First-principles data

Within PBEsol ΔSCF on r²SCAN+rVV10 geometries, a Mo atom (in Cl4Mo; bonded to 4 Cl, and to 2 Au of the surface) of the adsorbed product of the step MoCl5 → MoCl4* + Cl* on adsorbate-free Au(111) (surface concentration Γ = 0.86 nm⁻²) (remark: its lab check passed, but had no case like this; the real surface's full reconstruction is left out; its calibration, in a metal, may not carry over; the product may have lower forms; about the mean of a spin-split line; less sure for a transition metal in a compound) is found to have a Mo 3d5/2 binding energy (referenced to the Fermi level, calibrated to one measured line) of 228.48 eV.
Within PBEsol ΔSCF on r²SCAN geometries, a Mo atom (bonded to 1 H at 1.81 Å and 10 Mo at 2.61 to 3.28 Å; bonded to the added H; in the electrode's outer plane) at interstitial H (1.6 Å into the monoclinic HfO2(010) from the electrode's outer plane) in a stack of Mo(110)–monoclinic HfO$_2$(010)–Mo(110) junction with O added at an areal density of 5.6 nm⁻² (remark: atoms' shifts narrowly missed their lab check; one small model of the interface) is found to have a Mo 3d5/2 BE (vs. E$_F$, calibrated to one measured line) of 227.89 eV, a Mo 3d core-electron binding energy (CEBE) minus its mean inside the electrode without the defect of -0.29 eV, a Mo 3d core-level shift in the initial-state approximation, relative to the average for atoms inside the electrode in the absence of the defect of -0.23 eV and a Mo 3d CLS, final-state part (ref. electrode interior mean, no defect) of -0.06 eV.
Within RPBE ΔSCF on r²SCAN+rVV10 geometries, a surface Mo atom (bonded to 10 Mo, and to N of the adsorbate; 0.2 Å above the adsorbate-free surface's top heavy atom) beside intact adsorbed Mo(NMe2)4 on adsorbate-free Mo(110) (surface concentration Γ = 0.89 nm⁻²) (remark: its lab check passed, but had no case like this; partly dissociated, with a bond stretched by over 18%) is found to have a Mo 3d5/2 binding energy (referenced to the Fermi level, calibrated to one measured line) of 227.91 eV and a XPS chemical shift of Mo 3d5/2 from the substrate component of 0.02 eV.
A Mo atom (bonded to 5 Cl, and to O of the surface) of intact adsorbed MoCl5 on SiO$_2$(101) (α-cristobalite, single SiOH: 4.9 nm⁻²) (surface concentration Γ = 0.61 nm⁻²) was studied in r²SCAN ΔSCF on r²SCAN+rVV10 geometries (remark: its lab check passed, but had no case like this; its calibration, in a metal, may not carry over; about the mean of a spin-split line; less sure for a transition metal in a compound), where its binding energy E$_b$ of the molybdenum 3d5/2 level with respect to the vacuum level of the surface without adsorbates (calibrated to one measured line) equals 238.26 eV.
A Mo atom (bonded to 6 F, and to O of the surface) of intact adsorbed MoF6 on clean bixbyite In$_2$O$_3$(111) surface (surface concentration Γ = 0.56 nm⁻²) was studied in PBEsol ΔSCF on r²SCAN+rVV10 geometries (remark: its lab check passed, but had no case like this; partly dissociated, with a bond stretched by over 18%; its calibration, in a metal, may not carry over; at best metastable, as a reacted form is lower; a bond of the surface opens; less sure, as electrons probably drifted into a level that the hole pulls down; functionals disagree widely; less sure for a transition metal in a compound), where its binding energy E$_b$ of the molybdenum 3d5/2 level with respect to the vacuum level of the surface without adsorbates (calibrated to one measured line) equals 238.52 eV.